{"formula": "reaction Ru(dmbd)(CO)3* → Ru(dmbd)(CO)2* + CO* on Al-terminated RuAl(100) precovered with 22.3 Ru per nm²", "case": "1.61 nm² cell, dmbd: 2,3-dimethylbutadiene", "xc": "rev-vdW-DF2", "remark": "the search may have missed a lower arrangement of the layer", "stretched Ru-C bond length in the TS geometry (bond breaking) [Å]": 2.44, "ν_imag of the transition state (magnitude, slab frozen) [cm⁻¹]": 139, "transition-state net Bader charge of the adsorbate [e]": -0.94, "ZPE(TS) − ZPE(reactant state) [eV]": -0.03}